Simulation summary

crystal  space group  theory  result
SrMnI4  C2/m  r2SCAN+U+rVV10  Mn 3d electron count per atom (filled states) 5.3; centroid of the occupied Mn 3d PDOS (E$_{VBM}$ = 0) -3.74 eV; I 5p electron count per atom (filled states) 5.6; centroid of the occupied I 5p PDOS (E$_{VBM}$ = 0) -1.45 eV
Rb$_{2}$Ni(SeO$_{4}$)$_{2}$·6H$_{2}$O  P2$_{1}$/c  r2SCAN+U  Se 4p electron count per atom (filled states) 1.4; centroid of the occupied Se 4p PDOS (E$_{VBM}$ = 0) -5.20 eV; O 2p electron count per atom (filled states) 5.0; centroid of the occupied O 2p PDOS (E$_{VBM}$ = 0) -2.94 eV
Ti$_{3}$Pd$_{4}$Al  Pmma  DFT (r2SCAN)  Ti 3d electron count per atom (filled states) 2.8; barycentre of the filled part of the Ti 3d band referenced to the Fermi energy -2.03 eV; Pd 4d electron count per atom (filled states) 9.2; barycentre of the filled part of the Pd 4d band referenced to the Fermi energy -4.01 eV; Al 3p electron count per atom (filled states) 2.5; barycentre of the filled part of the Al 3p band referenced to the Fermi energy -3.45 eV
C15H12O2  P21  r2SCAN+rVV10  C 2p electron count per atom (filled states) 2.8; centroid of the occupied C 2p PDOS (E$_{VBM}$ = 0) -4.33 eV; H 1s electron count per atom (filled states) 0.7; centroid of the occupied H 1s PDOS (E$_{VBM}$ = 0) -5.14 eV; O 2p electron count per atom (filled states) 4.4; centroid of the occupied O 2p PDOS (E$_{VBM}$ = 0) -4.12 eV